Computed values

reduced-density amorphous InGaZnO4 (ρ = 5.53 g cm⁻³), Ga atom (bonded to 4 O; 3.50 Å from the defect) at an O vacancy holding one H (charge -1; as H on metal; the missing O was bonded to 1 Ga and 2 Zn; nearest metals Zn at 1.8 Å, Zn at 2.5 Å, Ga at 2.7 Å, Zn at 3.4 Å and Ga at 3.8 Å) by HSE06 on r2SCAN geometries (remark: such values missed their lab check; a learned potential made the glass; metals trap two of the electrons, and in HSE06 such forms are almost never as stable as charge +1) → ⁷¹Ga quadrupolar coupling constant C_Q -12.9 MHz